{"compound": "(01-12) AuFr2 surface", "space_group": "P-3m1", "method": "r2SCAN+rVV10", "surface energy σ [J/m^2]": 0.15}